First-principles data

compound  space group  case  functional  result
LaPdNH2  P4/mmm, #123  face: (0 0 1)  r2SCAN meta-GGA  mean specific surface energy of the Wulff polyhedron 0.97 J/m^2; Wulff area fraction of the main facet family 43 %; flatness of the equilibrium crystal shape 1.03; elongation ratio of the Wulff shape 1; Wulff shape sphericity Ψ 0.93; ΔEf (5 nm particle) -0.586 eV per atom
Ag2MgGeTe4  I-42m, #121  -  HSE06 hybrid DFT  calculated direct gap Eg^dir 0.81 eV; calculated Eg (with SOC) 0.57 eV
Fe2HfAl  Fm-3m, #225  -  r2SCAN meta-GGA  highest magnetic moment on any atom 2.22 μ_B; Js 0.00 T; Fermi-level spin polarization magnitude 0.00 %; magnetic energy difference ΔE = E_other − EFM (lowest-energy other order) -46 meV per magnetic atom
CsLiNi12Ta2O18  C2/m, #12  -  r²SCAN+U  mean specific surface energy of the Wulff polyhedron 0.63 J/m^2; Wulff area fraction of the main facet family 62 %; flatness of the equilibrium crystal shape 3.26; elongation ratio of the Wulff shape 1.02; Wulff shape sphericity Ψ 0.70; ΔEf (5 nm particle) -1.625 eV per atom
Rb4Nb4Mo3O14  P-6, #174  -  r2SCAN meta-GGA  total magnetic moment per atom 0.00 Bohr magnetons per atom
NaNpO3  Pnma, #62  -  r2SCAN meta-GGA  formation energy from the elements -2.94 eV per atom
RhIrCu2B2  Cc  -  r2SCAN meta-GGA  formation energy from the elements -0.23 eV per atom
HgNb2Mo6P4Se8  P-6m2, #187  nonmagnetic calculation  r²SCAN+rVV10  formation energy from the elements -0.75 eV per atom
Cs2SiI6  Fm-3m  -  HSE06 hybrid DFT  calculated direct gap Eg^dir 1.01 eV
CsBa3(CN2)(N3)F4  Cmme  -  r²SCAN+rVV10  formation energy from the elements -2.15 eV per atom
Ti9C7Bi2  P-3m1, #164  -  r2SCAN meta-GGA  modulus of elasticity in shear 98 GPa; tensile modulus 246 GPa
LiVSiS3  P-31m, #162  -  HSE06 hybrid DFT  calculated direct gap Eg^dir 3.63 eV